clean Pt(111), ordered monolayer of the carboxylic acid C13H10O2 (R-COOH → RCOO* + ½ H2, R = biphenyl-4-yl), 5 molecules/nm², 2 per cell by rev-vdW-DF2 (remark: this kind of calculation missed its lab check; such changes were mostly too negative) => coating-induced work function change -2.41 eV
short-circuited TiN(111)/Al0.86B0.14N(0001)/TiN(111) capacitor with a wurtzite film and N-terminated electrodes, 8 cation layers thick, ordered alloy with zigzag minority-cation chains, rock-salt TiN strained to match the film, single domain by r2SCAN+rVV10 (remark: this method missed its lab check; an electrode reconstructed; an interface reacted; includes any change in the interface's bonding) => n-type SBH difference between polarization states (away from minus toward the electrode) 0.03 eV, effective charge-screening length l_eff 0.001 Å